crystal & symmetry & system & method & result \\
\hline
trigonal Zn2CdSe3 & P3m1, No. 156 & - & PBEsol & formation energy from the elements -0.61 eV atom⁻¹ \\
rhombohedral W5Nb2 & R-3m, No. 166 & +1% (11-20) biaxial strain & MACE-MPA-0 (machine-learned potential) & volume per atom 16.8 Å3/atom \\
Na2ZnSiSe4 & I-4 & at 6 GPa & PBEsol & direction-averaged hole mass mh (harmonic mean) 0.413 m_0 \\
tetragonal Cr3Ti2Sc & P4/mmm, No. 123 & +3.6% biaxial strain in (001), no Poisson relaxation & PBEsol+DMFT & maximum dynamically screened moment of a d shell in the paramagnetic state 3.052 μ_B; maximum instantaneous local moment of a d shell 3.401 μ_B \\
rhombohedral Rh3Li2NaS6 & R-3, No. 148 & under uniaxial strain of +1.6% in the [0001] direction & PBEsol & direction-averaged hole mass mh (harmonic mean) 1.274 m_0; strain energy per atom 0.943 meV/atom; tension-positive uniaxial stress 1.160 GPa \\
orthorhombic CoIr2W & Amm2, No. 38 & - & LDA & total magnetic moment per atom 0.03 μB/atom \\
A15 Mo3Si & Pm-3n & -3% uniaxial strain along [001] & PBEsol & strain energy per atom 19.55 meV/atom; tension-positive uniaxial stress -14.71 GPa \\
PbCdSn2Se4 & Imma & - & HSE06 & theoretical energy gap 0.00 eV \\
Zn2CuGaSe4 & Pmm2 & - & r2SCAN & density 5.359 g/cm3; average nearest-neighbor distance ⟨dNN⟩ 2.399 Å \\
hexagonal SnGa & P-6m2, No. 187 & - & r2SCAN & formation energy from the elements 0.22 eV atom⁻¹ \\
monoclinic Ni5Pd5Co2 & C2/m, No. 12 & - & r2SCAN+rVV10 & total magnetic moment per atom 0.80 μB/atom \\
cubic InLi2Pr & Fm-3m, No. 225 & - & PBEsol+SOC & average DOS within approximately ±0.2 eV of the Fermi level 1.997 states/eV per atom; maximum spin magnetic moment on a single atom 2.011 μ_B; maximum absolute local orbital moment 1.607 μ_B \\